DFT results

InGa5BAs7 in R3m, +3% uniaxial strain along [0001] / GGA-PBEsol / E_strain: 8.438 meV atom⁻¹ / longitudinal stress in uniaxial tension (+) or compression (−): 4.058 GPa
SnGe in No. 156, biaxially strained by +1.5% in the (11-20) plane / r²SCAN / volume: 29.5 A^3/atom
AuPd2Sn in No. 119 / PET-OMat-S (machine-learned potential) / bulk modulus B: 130 GPa
SrYAu2Ga2 in P-3m1 / BLYP / computed energy band gap: 0.00 eV
Hf2ZrSnSe8 in No. 156, [11-20]–[0001] shear strain: +1.2% / rVV10 / lowest ω_opt(Γ) (< 0 if imaginary): 14.40 cm^-1
Sc2AsTe in No. 194, biaxially strained by -3% in the (0001) plane / r²SCAN / (0001) out-of-plane strain: 2.330 %
Pt2Ge2TeS in No. 4 / AM05 / volume: 18.9 A^3/atom
Ru2Ni in No. 139, in the Ru2Pt lattice / WC / density of states within about 0.2 eV of the Fermi energy: 1.303 states/eV per atom / average v_F: 3.608 10⁵ m/s